Simulation summary

formula; symmetry; method; remark; harmonic mean of the directional hole effective masses [m0]
CrCoO3; R3c; vdW-DF-cx; "not the ground state; doubtful: the gap is so narrow that the bands may be inverted"; 2.966
spinel Na2WO4; -; LDA; -; 4.245